Computed values

| crystal | system | method | remark | log10 of the equilibrium fractional coverage by the intact molecule, ignoring reactions (250 °C) |
|---|---|---|---|---|
| amorphous HfO₂ with 6.7×10¹⁴ OH/cm² | tetrakis(dimethylamido)hafnium adsorbed on a full inhibitor layer of butanoic acid (bound by nPrCOOH + OH* → C4H7O2* + H2O; 5.0 per nm²), at a gas pressure of 10 Pa, in a 1.19 nm² simulation cell | transition-state theory on ωB97M-V//r²SCAN+rVV10 | not checked against measurements; one patch of a glass that a learned potential made; with estimated vibrations | -8.3 |